| Formula | System | Functional | Remark | Mean nearest-neighbor distance of Ti [Å] | Displacement of Ti from the lattice site [Å] | Mean nearest-neighbor distance of the replaced atom in the undoped host [Å] |
|---|---|---|---|---|---|---|
| 3C-SiC (F-43m) with Ti on 3.12% of the Si sites (1.5×10²¹ cm⁻³) | periodic array of neutral dopants, at the undoped r2SCAN lattice, site symmetry -43m | r²SCAN | not checked against measurements | 1.999 | 0.00 | 1.887 |